Computed values

1. rhombohedral TaMo₃N₄ (R3̄m, no. 166): PBE electronic density of states near the Fermi level (within about 0.2 eV) 0.663 states/eV per atom
2. cubic VC (Fm3̄m, no. 225), constrained to the NbC lattice: r²SCAN (remark: doubtful: the cells may be in different spin or electronic states, so their differences needn't come from the stated change) electronic density of states near the Fermi level (within about 0.2 eV) 0.809 states/eV per atom, Fermi velocity averaged over the Fermi surface 3.338 10⁵ m/s
3. B2 FeRh (Pm-3m): PBE electronic density of states near the Fermi level (within about 0.2 eV) 0.948 states/eV per atom, Fermi velocity averaged over the Fermi surface 3.148 10⁵ m/s, spin polarisation of the electronic states near the Fermi level -79.17 %, highest spin moment of any atom 3.124 Bohr magnetons [experiment: ordered moment 3.3 μB (CsCl type, for Fe, antiferromagnetic phase, neutron diffraction)]
4. tetragonal TaNiAl₂ (I4̄m2, no. 119), +1% [110] uniaxial strain: rSCAN electronic density of states near the Fermi level (within about 0.2 eV) 0.717 states/eV per atom, Fermi velocity averaged over the Fermi surface 3.350 10⁵ m/s
5. isoferroplatinum (FePt₃): r²SCAN (remark: not the ground state) electronic density of states near the Fermi level (within about 0.2 eV) 0.741 states/eV per atom, Fermi velocity averaged over the Fermi surface 4.271 10⁵ m/s, spin polarisation of the electronic states near the Fermi level -23.90 %, highest spin moment of any atom 3.511 Bohr magnetons [experiment: ordered moment 3.3 μB (Cu3Au type, for Fe, atomically ordered, neutron diffraction)]
6. cubic InAs (Fm3̄m, no. 225), constrained to the InSb lattice: r²SCAN electronic density of states near the Fermi level (within about 0.2 eV) 0.715 states/eV per atom, Fermi velocity averaged over the Fermi surface 7.040 10⁵ m/s
7. orthorhombic ordered Ta₀.₅Nb₀.₅N (Imm2, no. 44): MS2 (remark: doubtful) electronic density of states near the Fermi level (within about 0.2 eV) 0.044 states/eV per atom
8. trigonal Ti₂Se (P3̄m1, no. 164): PBEsol (remark: doubtful) electronic density of states near the Fermi level (within about 0.2 eV) 0.443 states/eV per atom
9. cubic ordered Sn₀.₆₂₅Ge₀.₃₇₅ (P4̄3m, no. 215): PW91 electronic density of states near the Fermi level (within about 0.2 eV) 0.048 states/eV per atom
10. hexagonal HfNbN₂ (P6̄m2, no. 187), +1.5% equibiaxial strain in (0001), other strain components zero: revPBE electronic density of states near the Fermi level (within about 0.2 eV) 0.389 states/eV per atom, Fermi velocity averaged over the Fermi surface 4.335 10⁵ m/s
11. orthorhombic NiAgSn₈ (C222, no. 21): vdW-DF-cx electronic density of states near the Fermi level (within about 0.2 eV) 0.424 states/eV per atom
12. rhombohedral SrHfH₆ (R3̄m, no. 166): revPBE electronic density of states near the Fermi level (within about 0.2 eV) 0.064 states/eV per atom
13. cubic NiPd (Pm3̄m, no. 221): PBE electronic density of states near the Fermi level (within about 0.2 eV) 1.469 states/eV per atom, Fermi velocity averaged over the Fermi surface 2.680 10⁵ m/s, spin polarisation of the electronic states near the Fermi level -70.29 %, highest spin moment of any atom 0.879 Bohr magnetons
14. monoclinic PtNi₃Ge₂Si₂ (Pm, no. 6), +1.5% equibiaxial strain in (001), other strain components zero: r²SCAN electronic density of states near the Fermi level (within about 0.2 eV) 0.290 states/eV per atom
15. tetragonal Ta₂Si (I4/mcm, no. 140): PBEsol electronic density of states near the Fermi level (within about 0.2 eV) 0.557 states/eV per atom, isotropically averaged Drude plasma energy 3.372 eV, Drude ħω_p (ab-plane component) 3.088 eV, c-axis Drude plasma frequency 3.879 eV, (ρλ)_avg over directions 18.28 10⁻¹⁶ Ω m², in-plane ρλ product 19.79 10⁻¹⁶ Ω m²
16. CuAl4 (R-3m): PBE electronic density of states near the Fermi level (within about 0.2 eV) 0.374 states/eV per atom
17. hexagonal WP (P6₃mc, no. 186): r²SCAN electronic density of states near the Fermi level (within about 0.2 eV) 0.609 states/eV per atom, Fermi velocity averaged over the Fermi surface 4.660 10⁵ m/s
18. hexagonal TiMoTe₄ (P6̄m2, no. 187), ε_biax = -1.2% in the (0001) plane: rVV10 electronic density of states near the Fermi level (within about 0.2 eV) 0.341 states/eV per atom, strain-induced change in total energy 3.006 meV/atom, average in-plane stress (tensile positive) -1.290 GPa
19. orthorhombic Ba₃Al₂Pb₂ (Immm, no. 71): vdW-DF-C09 electronic density of states near the Fermi level (within about 0.2 eV) 0.351 states/eV per atom, Hill-averaged shear modulus GH 18.91 GPa, Young's modulus E in the Hill approximation 47.86 GPa, Poisson's ratio (Voigt–Reuss–Hill average) 0.265, longitudinal wave speed cL in a polycrystal 3.172 km s⁻¹, aggregate shear-wave velocity VS 1.793 km s⁻¹
20. cubic TiH₂, -2.25% equibiaxial strain in (110), other strain components zero: r²SCAN electronic density of states near the Fermi level (within about 0.2 eV) 0.488 states/eV per atom, Fermi velocity averaged over the Fermi surface 2.095 10⁵ m/s, strain-induced change in total energy 6.351 meV/atom, average in-plane stress (tensile positive) -6.946 GPa
21. orthorhombic HfTa₂C₃ (Immm, no. 71): r²SCAN electronic density of states near the Fermi level (within about 0.2 eV) 0.261 states/eV per atom
22. MoCo2Si6 (P-3m1), at 5 GPa: RPBE+SOC electronic density of states near the Fermi level (within about 0.2 eV) 0.352 states/eV per atom
23. beta1-Ni₃Si, external pressure of 2.5 GPa: WC (remark: doubtful) electronic density of states near the Fermi level (within about 0.2 eV) 0.447 states/eV per atom
24. cubic LuHgSn (F4̄3m, no. 216), constrained to the LuAuSn lattice: PBEsol electronic density of states near the Fermi level (within about 0.2 eV) 0.560 states/eV per atom, Fermi velocity averaged over the Fermi surface 6.347 10⁵ m/s, isotropically averaged Drude plasma energy 5.266 eV, (ρλ)_avg over directions 12.03 10⁻¹⁶ Ω m²
25. LiAg5Ge2 (Pm): PBEsol electronic density of states near the Fermi level (within about 0.2 eV) 0.269 states/eV per atom
26. tetragonal TiIr₂Al (P4/mmm, no. 123), constrained to the TiCo₂Al lattice: RPBE electronic density of states near the Fermi level (within about 0.2 eV) 0.842 states/eV per atom, Fermi velocity averaged over the Fermi surface 3.058 10⁵ m/s
27. NbMoN2 (Pmm2): PBEsol electronic density of states near the Fermi level (within about 0.2 eV) 0.390 states/eV per atom
28. monoclinic WP₂ (C2/m, no. 12), [010]–[001] shear strain: +4.5%: WC electronic density of states near the Fermi level (within about 0.2 eV) 0.273 states/eV per atom
29. orthorhombic Ba₂AuSbSe₄ (Pmmm, no. 47): PBEsol electronic density of states near the Fermi level (within about 0.2 eV) 0.200 states/eV per atom
30. TiCu (Amm2): PBEsol electronic density of states near the Fermi level (within about 0.2 eV) 1.035 states/eV per atom
31. TiCo2 (Fd-3m), on the lattice of ZrCo2: r²SCAN (remark: doubtful) electronic density of states near the Fermi level (within about 0.2 eV) 0.890 states/eV per atom, spin polarisation of the electronic states near the Fermi level -34.18 %, highest spin moment of any atom 1.661 Bohr magnetons
32. Zr5CN4 (C2/m), +1.6% biaxial strain in the (100) plane: r²SCAN electronic density of states near the Fermi level (within about 0.2 eV) 0.290 states/eV per atom, strain-induced change in total energy 9.598 meV/atom, average in-plane stress (tensile positive) 7.870 GPa